[optB88-vdW//rev-vdW-DF2] CH3CH2I* → C2H5* + I*, Ru(0001), 1.9 chd nm⁻² precoverage, 1.59 nm² cell, chd: 1,3-cyclohexadiene (remark: the same calculation in rev-vdW-DF2 missed its lab check on clean surfaces' barriers; further bonds break past the saddle): activation energy from the adsorbed reactant = 0.17 eV, reverse activation barrier from the separately adsorbed products = 1.59 eV
[r2SCAN+rVV10//rev-vdW-DF2] the reaction MoHCp(CO)3* → MoH(cyclo[CCHCHCHCH])(CO)3* + H* on Mo(110) precovered with 1.7 (Cp) per nm², 1.75 nm² cell (remark: the same calculation in rev-vdW-DF2 missed its lab check on clean surfaces' barriers; an adsorbed state may be short-lived; it may split as it lands; the barrier may be too high, as the path starts above the reactants' lowest state): activation energy from the adsorbed reactant = 1.90 eV
[RPBE//rev-vdW-DF2] reaction Rh(C2H4)2(acac)* → Rh(C2H4)2* + acac* on Rh(111) precovered with 15.9 Zn per nm², 1.57 nm² cell, acac: acetylacetonate (remark: DFT didn't follow the whole path; the reactant is unbound in this method, so this means little): activation energy from the adsorbed reactant = 1.81 eV